Simulation summary

| crystal | symmetry | theory | result |
|---|---|---|---|
| Ti2Al3 | P4/m | r²SCAN | mean Bader atomic volume of titanium 12.7 Å^3; mean Bader atomic volume of aluminum 18.0 Å^3 |
| Ca3Au8Si3 | C2/m | r²SCAN | mean Bader atomic volume of calcium 13.1 Å^3; mean Bader atomic volume of gold 23.9 Å^3; mean Bader atomic volume of silicon 14.1 Å^3 |
| Sr2CoO4 | P2_1/c | r2SCAN+U | mean Bader atomic volume of strontium 16.7 Å^3; mean Bader atomic volume of cobalt 8.8 Å^3; mean Bader atomic volume of oxygen 15.5 Å^3 |
| C6H12CuN6O10 | P-1 | r2SCAN+U+rVV10 | mean Bader atomic volume of copper 9.0 Å^3; mean Bader atomic volume of carbon 6.1 Å^3; mean Bader atomic volume of oxygen 14.8 Å^3; mean Bader atomic volume of nitrogen 12.7 Å^3; mean Bader atomic volume of hydrogen 3.5 Å^3 |
| Ca2InGa2 | C2/m | r²SCAN | mean Bader atomic volume of calcium 15.8 Å^3; mean Bader atomic volume of indium 30.2 Å^3; mean Bader atomic volume of gallium 31.4 Å^3 |
| Zr2Pt9Ga | P4/mmm | r²SCAN | mean Bader atomic volume of zirconium 11.3 Å^3; mean Bader atomic volume of platinum 17.4 Å^3; mean Bader atomic volume of gallium 10.8 Å^3 |
| Sr2Pd12Sb7 | P-3 | r²SCAN | mean Bader atomic volume of strontium 18.8 Å^3; mean Bader atomic volume of palladium 19.4 Å^3; mean Bader atomic volume of antimony 21.5 Å^3 |
| SmCr2B6 | Immm | r²SCAN | mean Bader atomic volume of samarium 15.6 Å^3; mean Bader atomic volume of chromium 8.7 Å^3; mean Bader atomic volume of boron 8.6 Å^3 |